First-principles data

Q: What does HSE06 on r2SCAN geometries give for an O atom (bonded to 2 In and 1 Ga; 3.75 Å from the defect) at interstitial H (charge -1; as H on metal; nearest metals Zn at 1.6 Å, Zn at 1.7 Å, Zn at 3.0 Å, Ga at 3.1 Å and Zn at 3.2 Å) in amorphous InGaZnO4 (a-InGaZnO4) (remark: such values missed their lab check; a learned potential made the glass; usually not the lowest form at this charge)?
A: The ¹⁷O quadrupolar coupling constant C_Q is 4.24 MHz.

Q: What does transition-state theory on HSE06-D3(BJ)//r2SCAN+rVV10 give for the reaction O-H* + Al(iBu)3 → O-Al(iBu)2* + isobutane (Al(iBu)3 = triisobutylaluminium) on amorphous SiO2 with 4.1 OH/nm² (1.45 nm² cell, gas at 10 Pa) (remark: r2SCAN+rVV10 missed its lab check on sticking probabilities; one patch of a glass that a learned potential made; the adsorbed and transition states count from slightly different forms of the surface; the reference surface relaxed to a lower form; the slab has a lower form)?
A: The log10 of the net rate per site in s⁻¹ at 150 °C, ignoring competing reactions is 4.3, the log10 of the net rate per site in s⁻¹ at 250 °C, ignoring competing reactions is 4.2, the log10 of the net rate per site in s⁻¹ at 350 °C, ignoring competing reactions is 4.2 and the log10 of the net rate per site in s⁻¹ at 450 °C, ignoring competing reactions is 3.9.

Task: estimate the optB88-vdW//r2SCAN+rVV10 result for the reaction SiPh(OMe)3 → SiPh(OMe)2* + OMe* (SiPh(OMe)3 = trimethoxy(phenyl)silane) on amorphous HfO2 with 6.7 OH/nm² (1.19 nm² cell) (remark: r2SCAN+rVV10 missed its lab check on barriers; a lower path may exist; a proton moves first, over the path's highest saddle; includes a surface proton's move; one patch of a glass that a learned potential made; other bonds change too).
Answer: activation barrier from the adsorbed state 0.03 eV